Simulation summary

amorphous InGaZnO4 of low density (5.53 g/cm³), In atom (with a share of the trapped electrons; neighbours O at 2.13, 2.14 and 2.53 Å; nearest metal Ga at 2.77 Å; 3.12 Å from the defect) at interstitial H (charge -1; as a hydroxyl; nearest metals Ga at 2.4 Å, Zn at 2.5 Å, In at 3.1 Å, Ga at 3.4 Å and Zn at 3.6 Å) by LAK ΔSCF on r²SCAN geometries (remark: not checked against measurements; a learned potential made the glass; metals trap two of the electrons, and in HSE06 such forms are almost never as stable as charge +1; includes a lasting rearrangement of the glass; without the cell's charged background, about 0.2 eV higher per unit of positive charge) => In 3d core-level binding energy shift relative to the In average in the defect-free film -0.11 eV